{"formula": "SnSiN₂", "sg": "P-6m2", "xc": "rev-vdW-DF2", "density of states within about 0.2 eV of the Fermi energy [states/eV per atom]": 0.540, "Fermi-surface average of vF [10⁵ m/s]": 4.161}
{"formula": "C10H10Br2CdN6O2", "sg": "P-1", "case": "on the lattice of C10H10Cl2CdN6O2", "xc": "DD-r2SCANH", "calculated smallest direct gap [eV]": 4.628}
{"formula": "Cr2Ni3", "sg": "I4/mmm", "case": "on the lattice of Cr2Rh3", "xc": "r2SCAN", "density of states within about 0.2 eV of the Fermi energy [states/eV per atom]": 1.467}
{"formula": "PbNbNO₂", "sg": "P4/mmm", "case": "at 12 GPa", "xc": "PBEsol", "volume [Å^3/atom]": 12.5}